| crystal | space group | theory | elongation ratio of the Wulff shape | flatness of the equilibrium crystal shape | fraction of the Wulff shape covered by the predominant {hkl} family [%] | Wulff-averaged surface energy [J/m2] | formation energy ΔE_f for a 5 nm crystallite [eV atom⁻¹] | sphericity Ψ of the equilibrium particle shape |
|---|---|---|---|---|---|---|---|---|
| BaBe13 | P4/mbm | DFT (r2SCAN) | 1 | 1.72 | 32 | 1.27 | 0.266 | 0.90 |